Calculated properties

With hybrid DFT (HSE06), we obtain for hexagonal Laves phase Mn2Co3Ge in P63/mmc (-1% biaxial strain in the (11-20) plane) a computed band gap of 0.00 eV.
With DFT (PBEsol), we obtain for tetragonal niobium molybdenum chromium nitride NbMoCr2N2 in P4mm, #99 (-1.5% biaxial strain in the (001) plane, other dimensions held) a computed band gap of 0.00 eV.
Calculations on MnB4 in Immm (spins parallel) with WC yield a computed band gap of 0.00 eV.
Calculations on tetragonal Al5SiS4 in I4/m, #87 (at 4 GPa) with DFT (r2SCAN) yield a computed band gap of 0.00 eV.
Calculations on monoclinic InAl7P2As6 in Pm, #6 with hybrid DFT (HSE06) yield a computed band gap of 2.08 eV.
With HSE12, we obtain for tetragonal Mn-Pd compound MnPd8 in I4/mmm, #139 (-0.5% biaxial strain in the (110) plane) a computed band gap of 0.00 eV.
Calculations on C22H8S6 in P-1 (at 1 GPa) with HISS yield a computed band gap of 1.43 eV.
With HSE06+D3, we obtain for triclinic C6H8B2O4 in P-1, #2 a computed band gap of 4.34 eV.
Calculations on monoclinic cesium mercury telluride Cs2Hg2Te3 in C2/m, #12 (+1.5% shear strain between [100] and [010]) with HSE03 yield a computed band gap of 0.70 eV.
Calculations on orthorhombic Cr-Ga-Bi compound CrGa2Bi2 in Ibam, #72 with DFT (PBEsol) yield a computed band gap of 0.00 eV.
With r2SCAN-L, we obtain for tetragonal yttrium osmium platinum silicide Y2OsPt3Si4 in P-4m2, #115 a computed band gap of 0.00 eV.
With DFT (r2SCAN), we obtain for orthorhombic Cr-Fe compound Cr3Fe in Cmcm, #63 (-2.4% biaxial strain in the (001) plane, other dimensions held) (remark: doubtful) a computed band gap of 0.00 eV.
With r2SCANh, we obtain for cubic lithium zirconium iridium silicide LiZrIrSi in F-43m, #216 (on the lattice of LiTiIrSi) a computed band gap of 2.12 eV.
Calculations on trigonal W3MoS6Se2 in P3m1, #156 with HSEsol yield a computed band gap of 0.84 eV.
Calculations on orthorhombic lutetium nickel oxide Lu2NiO4 in Fmmm, #69 with hybrid DFT (HSE06) yield a computed band gap of 2.87 eV.
Calculations on Sc2AuGa3 in P3m1 (+5.4% shear strain between [0001] and [11-20]) with hybrid DFT (HSE06) yield a computed band gap of 0.00 eV.